Computed values

- As2Se3 [C2/m, #12], Sn atom occupying a Se lattice site, on the 4i site with 3 As neighbours at a mean 2.64 Å: DD-RSH-CAM nearest-neighbour distance dNN of Sn (neighbour: As), charge 0 2.75 angstrom, off-center displacement of Sn (charge state 0) 0.25 angstrom, nearest-neighbour distance dNN of Sn (neighbour: As), charge -2 2.71 angstrom, off-center displacement of Sn (charge state -2) 0.23 angstrom